First-principles data

[DFT-HSE06] nitrogen substituting for oxygen near the interface of amorphous HfO2 on amorphous InGa3Zn2O8, layer: amorphous InGa3Zn2O8, distance from interface 1: 2.3 Å, bonded atoms: 2 Ga + 1 In (remark: one site in one model; a metastable level; the glass itself may hold the carrier; includes a wider rearrangement of the stack; not converged with the cell's size; this method missed its lab check): transition level above valence band of amorphous InGa3Zn2O8 (+3/+2) = 2.48 eV, transition level below conduction band of amorphous InGa3Zn2O8 (+3/+2) = 0.38 eV, transition level above valence band of amorphous HfO2 (+3/+2) = 1.99 eV, transition level below conduction band of amorphous HfO2 (+3/+2) = 3.56 eV, transition level above valence band of amorphous InGa3Zn2O8 (+2/+1) = 2.07 eV, transition level below conduction band of amorphous InGa3Zn2O8 (+2/+1) = 0.79 eV
[DFT-r2SCAN] interstitial C near the interface of amorphous Al2O3 on amorphous InGa3Zn2O8, 0.8 Å into the amorphous InGa3Zn2O8 from interface 2, bonded to 1 Ga + 2 O at charge +2, bonded to 1 Ga + 1 In + 1 O at charge 0 (remark: one site in one model; one charge is only metastable; the glass itself may hold the carrier; the same calculation in HSE06 missed its lab check): transition level above valence band of amorphous InGa3Zn2O8 (+1/0) = 2.06 eV